- nitrogen incorporated in place of oxygen in an amorphous oxide of In, Ga and Zn in the atomic ratio 1:3:2, O site, first coordination shell in the undefected structure: 2 Ga (1.82, 1.83 Å) + 1 Zn (1.99 Å): HSE06 (remark: a learned potential made the glass; not checked against measurements, and a related check on crystals missed; one site in one model) transition level above valence band (+1/-1) 1.61 eV
- baddeleyite-type HfO2, point defect B_O, 4e site, 3 Hf + 1 O neighbors, mean distance 2.19 Å: r²SCAN with HSE06 band edges (remark: a charge may not be stable; the host's gap may be too narrow) transition level above valence band (-2/-3) 4.72 eV, transition level below conduction band (-2/-3) 0.97 eV
- 2H-S2W, point defect Li_W: r²SCAN+rVV10 with HSE06 band edges transition level above valence band (0/-1) 0.32 eV, transition level below conduction band (0/-1) 1.26 eV, transition level above valence band (-1/-2) 1.01 eV, transition level below conduction band (-1/-2) 0.57 eV
- Fe interstitial in a-SiO2, averaged over the lowest-energy site in each cell: DD-PBE0 on r²SCAN geometries (remark: not checked against measurements; a learned potential made the glass) transition level above valence band (+3/+2) 0.96 eV, transition level above valence band (+2/+1) 5.84 eV, transition level above valence band (+1/0) 6.25 eV, transition level above valence band (0/-1) 8.82 eV
- alpha-Al2O3, F_O-Mg_Al complex, global-minimum configuration found for each charge state: DD-r²SCAN (remark: not checked against measurements) transition level above valence band (+1/0) 1.28 eV, pressure coefficient of the transition level's height above the valence band (+1/0) -9 meV/GPa, pressure coefficient of the transition level's depth below the conduction band (+1/0) 59 meV/GPa
- rock-salt MgO, point defect Fe_i: HSE06 (remark: a lower state may be missing; less sure for a partly filled d or f shell; the host's gap may be too narrow; this method missed its lab check) transition level above valence band (+3/+2) 1.21 eV, transition level below conduction band (+3/+2) 5.33 eV, transition level above valence band (+2/+1) 3.49 eV, transition level below conduction band (+2/+1) 3.05 eV, transition level above valence band (+1/0) 5.39 eV, transition level below conduction band (+1/0) 1.15 eV
- 3C-CSi, point defect Ru_C: r²SCAN with HSE06 band edges (remark: less sure for a partly filled d or f shell) transition level above valence band (+2/0) 0.76 eV, transition level below conduction band (+2/0) 1.47 eV
- freestanding 1T-ZrS2 monolayer with one H adatom: r²SCAN+rVV10 (remark: depends on the cell's size; the carrier is lower when delocalised; the same atoms are lower as another defect; such values missed their lab check) transition level above valence band (0/-1) 1.95 eV, transition level below conduction band (0/-1) -0.41 eV, transition level relative to the vacuum level (0/-1) -4.85 eV
- α-As2Te3 (C2/m), Mg on As's site, on the 4i site with 6 Te neighbours at a mean 2.88 Å: HSE06 + a hydrogenic model with r²SCAN's band mass (remark: spin-orbit coupling matters here, and is left out; this method missed its lab check) transition level above valence band (0/-1) 0.00 eV, transition level below conduction band (0/-1) 0.76 eV
- indium gallium zinc oxide InGaZnO4 (P2/m), V_O-V_Zn complex, cation-ordered structure, O site coordinated by 2 Ga + 2 Zn (mean distance 1.99 Å), total magnetic moment 1 μB for q = +1 and 0 μB for q = 0: HISS (remark: one charge is never the lowest (negative U); this method missed its lab check) transition level above valence band (+1/0) 1.10 eV, transition level below conduction band (+1/0) 2.94 eV
- cuprite (Cu2O), point defect Sr_Cu: DD-RSH-CAM (remark: spin-orbit coupling matters here, and is left out; a less sure level; this method missed its lab check) transition level above valence band (+1/0) 1.88 eV, transition level below conduction band (+1/0) 0.46 eV
- wurtzite AlN (P63mc), Zr on Al's site next to interstitial H, in its lowest form at each charge: r2SCAN (remark: not checked against measurements) transition level above valence band (0/-1) 4.57 eV, pressure coefficient of the transition level's height above the valence band (0/-1) 11 meV/GPa, pressure coefficient of the transition level's depth below the conduction band (0/-1) 31 meV/GPa
- diamond-cubic Ge (Fd-3m), point defect Na_i: r²SCAN with HSE06 band edges + a hydrogenic model with r²SCAN's band mass (remark: an unsure finite-size correction; a lower state may be missing; spin-orbit coupling matters here, and is left out; too shallow, from the light mass at Γ; this method missed its lab check) transition level above valence band (+1/0) 0.76 eV, transition level below conduction band (+1/0) 0.00 eV
- ferroelectric LiTaO3 (R3c), C on Ta's site: G₀W₀@r²SCAN + r²SCAN relaxation energies (remark: the host's gap is unsure; the carriers probably lie mostly on the host's atoms; not converged with the cell's size; not checked against measurements) transition level above valence band (+3/-1) 1.78 eV
- interstitial oxygen in amorphous gallium zinc oxide (Ga:Zn = 5:1), at a site where it rests at charge 0 as a peroxide ion, with O bonded to Ga at 1.87 Å, and O bonded to Ga at 1.87 Å, Ga at 2.11 Å: HSE06 (remark: a learned potential made the glass; not checked against measurements, and a related check on crystals missed; one site in one model; includes a lasting rearrangement of the glass) transition level above valence band (0/-2) 1.73 eV
- vacancy of In beside a vacancy of Se in free-standing monolayer InSe: r²SCAN+rVV10 (remark: such values missed their lab check) transition level above valence band (0/-1) 1.03 eV, transition level below conduction band (0/-1) 1.04 eV, transition level relative to the vacuum level (0/-1) -5.24 eV